Computed values

crystal  symmetry  method  remark  mixing energy relative to BaSrHfTiO₆ and BaSrNbTiO₆ in the P4/nmm structure [meV/atom]
Ba₂Sr₂HfNbTi₂O₁₂  P-4m2, tetragonal  PBE  doubtful: it includes the strain energy of another functional's geometry  2.949